Calculated properties

SnGeSc4S8 (space group R3m, no. 160) | mBJ | mean electron mass 1.13 m_e
SrMgPd2Zn (space group I-4m2) | DFT-HSE06 | lowest optical phonon at the zone centre (negative if imaginary) 88.62 cm⁻¹
MnAgCu2 (space group R-3m, no. 166), under 15 GPa pressure | PBEsol+DMFT | largest lasting moment of a d shell in the paramagnet 3.523 μB | largest instantaneous moment of a d shell 3.652 μB
ZrScZn4 (space group P6_3mc, no. 186) | DFT-HSE06 | computed band gap 0.0 eV